First-principles data

compound; space group; method; average volume per atom [Å³/atom]
InGa2Al3N6; P3m1; DFT (PBEsol); 11.6